Task: estimate the DFT (LDA) result for the (01-13) surface of Rb3Au3Zn4 (P-3m1).
Answer: surface formation energy 0.52 J/m2

Task: estimate the DFT (r2SCAN) result for the (001) surface of Zr2CN (P4/mmm).
Answer: surface formation energy 1.65 J/m2

Q: What does DFT (r2SCAN) give for a (011)-oriented ordered Hf1.5Zr1.5N4 surface (No. 59)?
A: The surface formation energy is 1.91 J/m2.

Task: estimate the r²SCAN+rVV10 result for a (111)-oriented SrY2Te4 surface (No. 10).
Answer: surface formation energy 0.44 J/m2

Q: What does DFT (r2SCAN) give for the (22-1) surface of LaScP2O2N4 (C2/c)?
A: The surface formation energy is 1.20 J/m2.

Task: estimate the DFT (r2SCAN) result for a (011)-oriented Ra2Pb surface (No. 62).
Answer: surface formation energy 0.41 J/m2

Task: estimate the r²SCAN+rVV10 result for a (100)-oriented ZnIn2GeN4 surface (No. 121).
Answer: surface formation energy 2.24 J/m2

Q: What does DFT (r2SCAN) give for a (110)-oriented Ba2ZnAs2 surface (No. 72)?
A: The surface formation energy is 0.50 J/m2.